First-principles data

formula & system & functional & remark & result \\
\hline
clean (110) surface of RuAl & surface Ru atom (bonded to 6 Al and 4 Ru, and to Ti of the adsorbate; 0.1 Å below the adsorbate-free surface's top heavy atom) beside intact adsorbed TiBr4, θ = 1.00 nm⁻² & PBEsol ΔSCF on r2SCAN+rVV10 geometries & its lab check passed, but had no case like this; partly dissociated, with a bond stretched by over 18%; its calibration, in a metal, may not carry over; at best metastable, as a reacted form is lower & Ru 3d5/2 BE (vs. EF, one-point calibration to experiment) 279.15 eV \\
indium gallium oxide (amorphous, 1 In per 2 Ga) & 12 O atoms (those within 4 Å of the defect) at an O vacancy holding one H (charge +1; as H on metal; the missing O was bonded to 2 In and 2 Ga; nearest metals Ga at 1.8 Å, Ga at 2.2 Å, In at 2.3 Å, In at 2.7 Å and Ga at 3.5 Å) & DFT (r2SCAN) & not checked against measurements; a learned potential made the glass; includes a lasting rearrangement of the glass; without the cell's charged background, about 0.2 eV higher per unit of positive charge & mean initial-state O 1s core-level shift (CLS) in binding energy vs. the same atoms without the defect 0.11 eV \\
clean Ru(0001) & C atom (in C4H4S; bonded to H and C, and to 3 Ru of the surface) of reacted thiophene (rearranged), θ = 0.99 nm⁻² & r2SCAN ΔSCF on r2SCAN+rVV10 geometries & not checked against measurements; other products may be lower & core-level C 1s binding-energy shift (relative to C bonded to H, C and S in gaseous thiophene, after adding the adsorbate-free surface's work function) -1.55 eV; initial-state part of the C 1s shift (relative to C bonded to H, C and S in gaseous thiophene, after adding the adsorbate-free surface's work function) 1.69 eV; final-state (screening) part of the C 1s shift (relative to C bonded to H, C and S in gaseous thiophene, after adding the adsorbate-free surface's work function) -3.24 eV \\
H-terminated Si(100)-(2×1), one H per surface dimer atom & tetrakis(dimethylamido)molybdenum adsorbed, A = 1.18 nm², P = 10 Pa & transition-state theory on r2SCAN+rVV10 & not checked against measurements; an electron probably moves on adsorption & common logarithm of the fraction of sites occupied by the intact molecule at equilibrium at 250 °C, disregarding reactions -8.3 \\